{"compound": "K₂Rb₂CdP₂", "space_group": "R3m", "method": "r²SCAN+D3(BJ)", "electron band mass [m_e]": 0.29}
{"compound": "PbGe2Br6", "space_group": "R-3m", "system": "neutral Ge interstitial, 36-atom cell", "method": "r²SCAN+rVV10", "largest displacement magnitude among host-lattice atoms [Å]": 1.384}
{"compound": "RhPt4", "space_group": "R-3m", "system": "(0001) surface, 11.2 Å film", "method": "AM05", "remark": "doubtful: it includes the strain energy of another functional's geometry", "specific surface energy [J/m²]": 1.9}
{"compound": "WMo₂Se₂Te₄", "space_group": "P6̄m2", "system": "As-on-Te substitution (site 2 of 2), 1 in 16", "method": "TM", "remark": "doubtful: the moment doesn't fit the electron count, so bands are partly filled on this k-mesh", "net spin magnetic moment per cell [μB]": 0.792, "max. atomic spin moment ms [μB]": 0.124}
{"compound": "Pd₂SnSe₃", "space_group": "P3̄", "method": "r²SCAN+SOC", "electronic DOS in a window of about ±0.4 eV centered on the Fermi energy [states/eV per atom]": 0.487}
{"compound": "CeIr₂Sn₂", "space_group": "P4/nmm", "system": "(100) slab, 4.4 Å film", "method": "DFT-PBEsol", "specific surface energy [J/m²]": 0.9}
{"compound": "CoV", "space_group": "P6₃/mmc", "system": "(101̄0) slab, 4.1 Å film", "method": "DFT-PBEsol", "electronic DOS in a window of about ±0.2 eV centered on the Fermi energy [states/eV per atom]": 1.597, "near-EF spin polarization [%]": 0.90, "max. atomic spin moment ms [μB]": 0.218}
{"compound": "YPd₆Cu₆", "space_group": "C2/m", "system": "neutral Pd-on-Cu antisite defect (site 2 of 2), 26-atom cell, from the pure elements", "method": "MACE-MPA-0 (machine-learned potential)", "E_form [eV]": 0.2}
{"compound": "La₂NiCuGe₂", "space_group": "P6̄m2", "method": "DFT-HSE06", "electronic DOS in a window of about ±0.2 eV centered on the Fermi energy [states/eV per atom]": 0.297}
{"compound": "rock-salt strontium polonide", "system": "(001) slab, 10.1 Å film", "method": "HSEsol", "IP [eV]": 4.8}
{"compound": "YMnPdSi₂", "system": "thin film exposing the (100) face, about 8 Å thick, with Fe for the outermost Mn", "method": "DFT-PBEsol", "remark": "doubtful", "total magnetic moment per atom [Bohr magnetons per atom]": 0.1}
{"compound": "Zr₅Se₄", "space_group": "I4/m", "method": "AM05", "electronic DOS in a window of about ±0.4 eV centered on the Fermi energy [states/eV per atom]": 0.658}